Calculated properties

Q: What does RPBE at r2SCAN's lattice give for an O–vacancy defect pair (O_N–Vac_Al) in 2H-AlN (charge state 0, Cs symmetry) (remark: the ground state's spin is unsure)?
A: The average distance between the defect O atom and 3 neighboring Al atoms is 1.830 Å.

Q: What does DFT-r2SCAN give for an O-on-As substitution in zinc-blende AlAs (q = +1, C3v) (remark: the structure may be metastable in r2SCAN)?
A: The average O–Al bond length (3 bonds of the defect O, 64-site supercell, single k-point) is 1.936 Å and the net integrated spin magnetization is 0 Bohr magnetons.